Within r2SCAN, Ca2MnTcO6 (P21/c) is found to have a density of 5.01 g/cm³, an energy above competing phases of 6 meV/atom and a cohesive energy of 5.59 eV/atom.
PdCrCl6 (C2) was studied in r²SCAN+U, where its largest atomic moment equals 2.71 μB, its magnetisation equals 0.00 T and its lead of parallel spins over the best other order equals -2 meV per magnetic atom.
Within HSE06, VAsO4 (I41md) is found to have a formation energy of -1.88 eV per atom.
Within PBEsol+DMFT at 600 K, Sr4Fe2O7 (C2/m) (double counting: following, kelvin: 600) is found to have a magnetic ions' share of the states at the poorer edge of the gap by DMFT, taken as 0 if there is no gap or a wide band sets it of 44 %.